{"formula": "free-standing wurtzite (P6_3mc) GaN(0001) slab with 6 cation layers", "case": "adsorption of NH2⁻ at the positive polar face and H⁺ at the opposite face, each at an areal density of 4 per 35 Å², 2×2 cell", "xc": "PBEsol on r2SCAN+rVV10 geometries", "remark": "not checked against measurements; unsure, as the film's gap is nearly or fully closed in r2SCAN+rVV10; includes the effect of the field from its faces' net charge", "surface excess energy per unit area relative to the parent crystal and gaseous NH3 at 0 K, averaged over both sides [J m⁻²]": 0.516, "formation energy from bulk wurtzite (P63mc) and free NH3 molecules at 0 K [meV per cation]": 94.3, "ΔE per surface charge pair added by NH3 uptake, vs. the bare slab (negative if favorable) [eV]": -2.816}
{"formula": "freestanding ZrO2 membrane with (001) faces and 5 cation layers, derived from the polar oIII polymorph (Pca2_1)", "case": "polar along c, both faces bare and identified by their as-cleaved polarity", "xc": "r2SCAN on r2SCAN+rVV10 geometries", "remark": "not checked against measurements; the film left that phase as it relaxed, and what it became depends on the search", "surface excess energy per unit area relative to the parent crystal, averaged over both sides [J m⁻²]": 1.521, "excess energy over the monoclinic bulk crystal (space group P21/c) [meV per cation]": 556.9, "electron potential energy in vacuum outside the positive polar surface minus that outside the negative one [eV]": -0.04}
{"formula": "freestanding HfO2 membrane with (001) faces and 6 cation layers, derived from the polar oIII polymorph (Pca2_1)", "case": "c as the polar axis, each termination takes up 1 HF per cell of area 26 Å², terminations named for their as-cleaved polarity", "xc": "r2SCAN+rVV10", "remark": "not checked against measurements; the film left that phase as it relaxed, and what it became depends on the search", "surface excess energy per unit area relative to the parent crystal and gaseous HF at 0 K, averaged over both sides [J m⁻²]": 0.294, "relative energy ΔE taking the bulk m-phase (P21/c) and isolated HF at 0 K as zero [meV per cation]": 125.0}
{"formula": "freestanding Hf0.5Zr0.5O2 membrane with (111) faces and 5 cation layers, derived from the polar oIII polymorph (Pca2_1)", "case": "polar c axis, alternating Hf and Zr planes, 4 O adsorbed as peroxide on each surface per 45 Å² cell", "xc": "one-shot HSE06 on r2SCAN+rVV10 orbitals and geometries", "remark": "not checked against measurements; includes the effect of the field from its faces' net charge", "surface excess energy per unit area relative to the parent crystal and gaseous O2 at 0 K, averaged over both sides [J m⁻²]": 2.262, "relative energy ΔE taking the bulk m-phase (P21/c) and isolated O2 at 0 K as zero [meV per cation]": 707.1, "E_ads per O bound as peroxide (vs. bare film + O2, negative if favorable) [eV]": 0.685}